First-principles data

Si(001)-2×1 surface with a single subsurface Ga atom beneath the reactive site, otherwise clean, reaction H* + H* → H2(g) (recombinative desorption) at neighbouring atoms of two dimers in one row (Si-H and Si-H), A = 2.36 nm² per surface cell
functional: r2SCAN+rVV10
remark: not checked against measurements; a bare dimer is flat rather than buckled in some state; includes a rearrangement after desorption; other bonds change too
desorption energy E_des (gaseous product): -0.11 eV

hydroxylated monoclinic-phase HfO2 (-111), OH site density 2.3 per nm² terminal plus 2.3 per nm² bridging, reaction O-Hf(C5H5)(NMe2)2* + H2O → O-Hf(C5H5)(NMe2)(OH)* + HNMe2 (co-reactant's ligand exchange; following O-H* + HfCp(NMe2)3 → O-Hf(C5H5)(NMe2)2* + HNMe2; the grafted Hf is bonded to two O of the surface), A = 1.31 nm² per surface cell
functional: HSE06-D3(BJ)//r2SCAN+rVV10
remark: not checked against measurements; includes a rearrangement after desorption
desorption energy E_des (gaseous product): -1.04 eV

α-cristobalite SiO2(101) with 4.9 single silanols per nm², reaction O-Zr(NMe2)3* + H2O → O-Zr(NMe2)2(OH)* + HNMe2 (co-reactant's ligand exchange; following O-H* + Zr(NMe2)4 → O-Zr(NMe2)3* + HNMe2; the grafted Zr is bonded to one O and one OH of the surface), 1.63 nm² cell
functional: rev-vdW-DF2//r2SCAN+rVV10
remark: not checked against measurements; includes a rearrangement after desorption; other bonds change too; the starting surface has a lower form
desorption energy E_des (gaseous product): 0.04 eV

dimer-reconstructed Si(100)-(2×1) surface with each dimer atom capped by one Cl, etch step (*Ge)SiCl3 + *Ge-Cl → *Ge-*Ge + SiCl4(g) (SiCl4 leaving, with a neighbour's Cl; once the site has reacted with 2 Cl2; Ge in place of three of the site's Si neighbours), surface area of 1.18 nm² per cell
functional: RPBE//r2SCAN+rVV10
remark: r2SCAN+rVV10 missed its lab check on desorption; a better way to the gas may need less; includes the strain of a crowded layer; other bonds change too
desorption energy of the product molecule: -0.59 eV

β-Si3N4(0001) with 6.0 NH2 and 6.0 NH per nm², reaction N-H* + SiH(NMe2)3 → N-Si(NMe2)3* + H2 (first ligand exchange), 1.50 nm² cell
functional: r2SCAN+rVV10
remark: not checked against measurements; includes a rearrangement after desorption
desorption energy E_des (gaseous product): -0.54 eV

hydroxylated tetragonal SrTiO3(001), SrO-ended, with 3.3 OH that bridge two Sr and 3.3 lattice OH per nm², etch step *Sr + *OH + HF(g) → *Sr-F + H2O(g) (HF turning OH into H2O, with its F going to Sr), surface area of 1.21 nm² per cell
functional: ωB97M-V//r2SCAN+rVV10
remark: not checked against measurements; a better way to the gas may need less; the surface is metastable, as it has a lower form
desorption energy of the product molecule: 1.30 eV

Nb(110) + 0.8 F nm⁻² (terrace), etch step *NbOF2 + *F → NbOF3(g) (the Nb is an adatom, and takes F from the terrace), surface area of 1.23 nm² per cell
functional: rev-vdW-DF2//r2SCAN+rVV10
remark: not checked against measurements
negative of the adsorption energy of the gaseous product in its most stable adsorbed form found: 3.02 eV

otherwise clean GaAs(001)-c(4×4)α, reaction C2H5* → H* + C2H4(g) (β-hydride elimination; the group's β H atom goes to a surface Ga atom that is two bonds from its site) at the two atoms of one dimer (Ga-C2H5 and bare As), site: central dimer of a block, cell area: 1.28 nm²
functional: HSE06-D3(BJ)//r2SCAN+rVV10
remark: not checked against measurements
desorption energy E_des (gaseous product): 0.67 eV